Computed values

According to r2SCAN, a Ga atom (bonded to 4 O; 3.44 Å from the defect) at an O vacancy (charge 0; the missing O was bonded to 1 In, 1 Ga and 2 Zn; nearest metals Ga at 1.5 Å, Zn at 1.5 Å, Zn at 2.3 Å, In at 2.7 Å and Ga at 3.4 Å) in a-In–Ga–Zn–O with cation ratio In:Ga:Zn = 1:3:2 (remark: not checked against measurements; a learned potential made the glass; with the core hole its sign may differ) has an initial-state Ga 1s binding-energy shift (relative to its element's mean in the defect-free film) of 0.32 eV and an initial-state Ga 1s binding-energy shift (relative to the same atom without the defect) of 0.04 eV. At the r2SCAN level, a Ga atom (bonded to 4 O; 3.39 Å from the defect) at an O vacancy (charge 0; the missing O was bonded to 1 In, 1 Ga and 1 Zn; nearest metals Ga at 1.5 Å, In at 1.9 Å, Zn at 2.2 Å, Ga at 3.3 Å and Ga at 3.4 Å) in amorphous InGaZnO4 of low density (4.75 g/cm³) (remark: not checked against measurements; a learned potential made the glass; with the core hole its sign may differ) shows an initial-state Ga 1s binding-energy shift (relative to its element's mean in the defect-free film) of 0.21 eV and an initial-state Ga 1s binding-energy shift (relative to the same atom without the defect) of 0.23 eV. According to r2SCAN, a Ga atom (bonded to 5 O; 3.12 Å from the defect) at interstitial H (charge -1; as a hydroxyl; nearest metals Ga at 2.5 Å, Ga at 2.5 Å, Ga at 2.5 Å, In at 2.5 Å and Ga at 3.1 Å) in amorphous ternary oxide containing indium and gallium in a mole ratio of 1 to 1 (remark: not checked against measurements; a learned potential made the glass; metals trap two of the electrons, and in HSE06 such forms are almost never as stable as charge +1; includes a lasting rearrangement of the glass; without the cell's charged background, about 0.2 eV higher per unit of positive charge; with the core hole its sign may differ) has an initial-state Ga 1s binding-energy shift (relative to its element's mean in the defect-free film) of 0.11 eV and an initial-state Ga 1s binding-energy shift (relative to the same atom without the defect) of -0.04 eV. According to r2SCAN, a Ga atom (bonded to 4 O; 3.39 Å from the defect) at interstitial H (charge -1; as H on metal; nearest metals Zn at 1.6 Å, Zn at 1.8 Å, Zn at 2.8 Å, Zn at 3.2 Å and Ga at 3.3 Å) in amorphous Ga-Zn oxide (Ga:Zn = 1:2) (remark: not checked against measurements; a learned potential made the glass; usually not the lowest form at this charge; includes a lasting rearrangement of the glass; without the cell's charged background, about 0.2 eV higher per unit of positive charge; with the core hole its sign may differ) has an initial-state Ga 1s binding-energy shift (relative to its element's mean in the defect-free film) of -0.64 eV and an initial-state Ga 1s binding-energy shift (relative to the same atom without the defect) of -0.03 eV. According to r2SCAN, a Ga atom (bonded to 4 O; 2.92 Å from the defect) at an O vacancy holding two H (charge 0; as two H on metals; the missing O was bonded to 1 In, 2 Ga and 1 Zn; nearest metals Zn at 1.9 Å, Ga at 2.0 Å, In at 2.2 Å, Ga at 3.0 Å and Ga at 3.2 Å) in a-In–Ga–Zn–O with cation ratio In:Ga:Zn = 1:2:1 (remark: not checked against measurements; a learned potential made the glass; includes a lasting rearrangement of the glass; with the core hole its sign may differ) has an initial-state Ga 1s binding-energy shift (relative to its element's mean in the defect-free film) of -0.30 eV and an initial-state Ga 1s binding-energy shift (relative to the same atom without the defect) of -0.11 eV. At the r2SCAN level, a Ga atom (bonded to 4 O; 3.00 Å from the defect) at interstitial H (charge -1; as H on metal; nearest metals Zn at 1.6 Å, Zn at 1.9 Å, Ga at 2.2 Å, Ga at 3.0 Å and Ga at 3.1 Å) in amorphous ternary oxide containing gallium and zinc in a mole ratio of 1 to 1 (remark: not checked against measurements; a learned potential made the glass; usually not the lowest form at this charge; without the cell's charged background, about 0.2 eV higher per unit of positive charge; with the core hole its sign may differ) shows an initial-state Ga 1s binding-energy shift (relative to its element's mean in the defect-free film) of -0.17 eV and an initial-state Ga 1s binding-energy shift (relative to the same atom without the defect) of -0.26 eV. According to r2SCAN, a Ga atom (bonded to 5 O; 3.88 Å from the defect) at an O vacancy holding one H (charge +1; as H on metal; the missing O was bonded to 1 In and 2 Ga; nearest metals Ga at 1.8 Å, Ga at 2.2 Å, In at 2.3 Å, In at 3.2 Å and Ga at 3.2 Å) in amorphous ternary oxide containing indium and gallium in a mole ratio of 3 to 1 (remark: not checked against measurements; a learned potential made the glass; without the cell's charged background, about 0.2 eV higher per unit of positive charge; with the core hole its sign may differ) has an initial-state Ga 1s binding-energy shift (relative to its element's mean in the defect-free film) of -0.15 eV and an initial-state Ga 1s binding-energy shift (relative to the same atom without the defect) of 0.06 eV. According to r2SCAN, a Ga atom (neighbours O at 1.84, 1.85 and 1.85 Å; H at 1.54 Å; nearest metal Zn at 2.90 Å; 1.54 Å from the defect) at an O vacancy holding one H (charge -1; as H on metal; the missing O was bonded to 1 In and 2 Ga; nearest metals Ga at 1.5 Å, In at 1.6 Å, Ga at 2.3 Å, Ga at 3.3 Å and Zn at 3.6 Å) in amorphous In-Ga-Zn oxide (In:Ga:Zn = 1:4:1) (remark: not checked against measurements; a learned potential made the glass; metals trap two of the electrons, and in HSE06 such forms are almost never as stable as charge +1; without the cell's charged background, about 0.2 eV higher per unit of positive charge; with the core hole its sign may differ) has an initial-state Ga 1s binding-energy shift (relative to its element's mean in the defect-free film) of -0.15 eV and an initial-state Ga 1s binding-energy shift (relative to the same atom without the defect) of -0.16 eV. According to r2SCAN, a Ga atom (with a share of the trapped electrons; neighbours O at 1.89, 1.91 and 1.94 Å; nearest metal Zn at 2.93 Å; 2.48 Å from the defect) at interstitial H (charge -1; as a hydroxyl; nearest metals Ga at 2.5 Å, In at 2.5 Å, In at 2.6 Å, In at 2.7 Å and Zn at 2.8 Å) in a-In–Ga–Zn–O with cation ratio In:Ga:Zn = 1:1:4 (remark: not checked against measurements; a learned potential made the glass; it may ionize in a larger cell; metals trap two of the electrons, and in HSE06 such forms are almost never as stable as charge +1; includes a lasting rearrangement of the glass; without the cell's charged background, about 0.2 eV higher per unit of positive charge; with the core hole its sign may differ) has an initial-state Ga 1s binding-energy shift (relative to its element's mean in the defect-free film) of -0.22 eV and an initial-state Ga 1s binding-energy shift (relative to the same atom without the defect) of -0.16 eV. According to r2SCAN, a Ga atom (bonded to 4 O; 2.87 Å from the defect) at interstitial H (charge -1; as H on metal; nearest metals Zn at 1.8 Å, In at 1.9 Å, Ga at 2.9 Å, Zn at 3.1 Å and In at 3.1 Å) in amorphous In-Ga-Zn oxide (In:Ga:Zn = 3:2:1) (remark: not checked against measurements; a learned potential made the glass; usually not the lowest form at this charge; without the cell's charged background, about 0.2 eV higher per unit of positive charge; with the core hole its sign may differ) has an initial-state Ga 1s binding-energy shift (relative to its element's mean in the defect-free film) of 0.41 eV and an initial-state Ga 1s binding-energy shift (relative to the same atom without the defect) of 0.07 eV. At the r2SCAN level, a Ga atom (bonded to 4 O; 3.94 Å from the defect) at interstitial H (charge -1; as H on metal; nearest metals Ga at 1.6 Å, In at 2.5 Å, Ga at 3.0 Å, Ga at 3.2 Å and Ga at 3.5 Å) in amorphous In-Ga oxide (In:Ga = 1:5) (remark: not checked against measurements; a learned potential made the glass; usually not the lowest form at this charge; without the cell's charged background, about 0.2 eV higher per unit of positive charge; with the core hole its sign may differ) shows an initial-state Ga 1s binding-energy shift (relative to its element's mean in the defect-free film) of -0.34 eV and an initial-state Ga 1s binding-energy shift (relative to the same atom without the defect) of -0.02 eV. According to r2SCAN, a Ga atom (with a share of the trapped electrons; neighbours O at 1.82, 1.91 and 1.92 Å; nearest metal In at 2.69 Å; 1.37 Å from the defect) at an O vacancy (charge 0; the missing O was bonded to 1 In, 1 Ga and 1 Zn; nearest metals Ga at 1.4 Å, Zn at 2.0 Å, In at 2.0 Å, In at 3.3 Å and Zn at 3.4 Å) in a-In–Ga–Zn–O with cation ratio In:Ga:Zn = 2:3:1 (remark: not checked against measurements; a learned potential made the glass; with the core hole its sign may differ) has an initial-state Ga 1s binding-energy shift (relative to its element's mean in the defect-free film) of 0.23 eV and an initial-state Ga 1s binding-energy shift (relative to the same atom without the defect) of 0.37 eV.